We ran r2SCAN+D3 on Rb<sub>2</sub>ZrF<sub>6</sub> (rubidium hexafluorozirconate) in P-3m1 and found that its formation energy per atom is -3.70 eV/atom.